First-principles data

1. tetragonal EuIr₂SiGe (space group P4/nmm, no. 129): PBE+U computed band gap on the k-point mesh, which may exceed the true gap (0 if below 0.1 eV) 0.00 eV
2. Sm3VBi5 (space group P63/mcm): GGA-PBE (remark: 4f levels left out) computed band gap on the k-point mesh, which may exceed the true gap (0 if below 0.1 eV) 0.00 eV
3. orthorhombic Na₃FeAs₂ (space group Ibam, no. 72): GGA-PBE computed band gap on the k-point mesh, which may exceed the true gap (0 if below 0.1 eV) 0.21 eV
4. orthorhombic Lu₃Fe₄Ge₄ (space group Immm, no. 71): GGA-PBE computed band gap on the k-point mesh, which may exceed the true gap (0 if below 0.1 eV) 0.00 eV
5. orthorhombic Ni₂Cr₃O₈ (space group Cmc2₁, no. 36): PBE+U computed band gap on the k-point mesh, which may exceed the true gap (0 if below 0.1 eV) 0.70 eV
6. orthorhombic Nd₄Co₃Ge₈ (space group Pmm2, no. 25): GGA-PBE (remark: 4f levels left out) computed band gap on the k-point mesh, which may exceed the true gap (0 if below 0.1 eV) 0.00 eV
7. cubic Mg₂Ni₃B (space group P4₃32, no. 212): GGA-PBE computed band gap on the k-point mesh, which may exceed the true gap (0 if below 0.1 eV) 0.00 eV
8. hexagonal Tb₃Eu₂BSi₃ (space group P6₃/mcm, no. 193): PBE+U (remark: 4f levels left out) computed band gap on the k-point mesh, which may exceed the true gap (0 if below 0.1 eV) 0.00 eV
9. tetragonal SrNi₂F₈ (space group I422, no. 97): PBE+U computed band gap on the k-point mesh, which may exceed the true gap (0 if below 0.1 eV) 1.84 eV
10. Gd3Pd6Sb5 (space group Pmmn): PBE+U computed band gap on the k-point mesh, which may exceed the true gap (0 if below 0.1 eV) 0.00 eV
11. orthorhombic MnFeO₂F₂ (space group Pmc2₁, no. 26): PBE+U computed band gap on the k-point mesh, which may exceed the true gap (0 if below 0.1 eV) 0.14 eV
12. orthorhombic Mn₃FeB₃ (space group Cmcm, no. 63): GGA-PBE computed band gap on the k-point mesh, which may exceed the true gap (0 if below 0.1 eV) 0.00 eV
13. tetragonal Mg₂BeCo₅B₂ (space group P4/mbm, no. 127): GGA-PBE computed band gap on the k-point mesh, which may exceed the true gap (0 if below 0.1 eV) 0.00 eV
14. rhombohedral Pb₂CdV₆O₁₈ (space group R3m, no. 160): r²SCAN computed band gap on the k-point mesh, which may exceed the true gap (0 if below 0.1 eV) 1.76 eV
15. monoclinic CsCrV₂O₇ (space group P2/c, no. 13): r²SCAN computed band gap on the k-point mesh, which may exceed the true gap (0 if below 0.1 eV) 1.54 eV
16. hexagonal Gd₂TcGa (space group P6₃cm, no. 185): PBE+U computed band gap on the k-point mesh, which may exceed the true gap (0 if below 0.1 eV) 0.00 eV
17. Ba3Ti2MnO9 (space group P63/mmc): r²SCAN computed band gap on the k-point mesh, which may exceed the true gap (0 if below 0.1 eV) 1.76 eV
18. monoclinic Ca₄VBi₅O₁₃ (space group Pm, no. 6): PBE+U computed band gap on the k-point mesh, which may exceed the true gap (0 if below 0.1 eV) 1.30 eV
19. SrCr2V2O8 (space group P1): PBE+U computed band gap on the k-point mesh, which may exceed the true gap (0 if below 0.1 eV) 1.35 eV
20. orthorhombic ErFeAl (space group Amm2, no. 38): GGA-PBE (remark: 4f levels left out) computed band gap on the k-point mesh, which may exceed the true gap (0 if below 0.1 eV) 0.00 eV
21. orthorhombic Sn₂NiF₆ (space group Cmce, no. 64): PBE+U computed band gap on the k-point mesh, which may exceed the true gap (0 if below 0.1 eV) 2.32 eV
22. triclinic Li₆FeO₄ (space group P1, no. 1): r²SCAN computed band gap on the k-point mesh, which may exceed the true gap (0 if below 0.1 eV) 0.82 eV
23. orthorhombic KNa₂MnO₃ (space group Pnma, no. 62): r²SCAN computed band gap on the k-point mesh, which may exceed the true gap (0 if below 0.1 eV) 0.49 eV
24. tetragonal Ca₂MnGe₂O₇ (space group P4̄2₁m, no. 113): r²SCAN computed band gap on the k-point mesh, which may exceed the true gap (0 if below 0.1 eV) 1.82 eV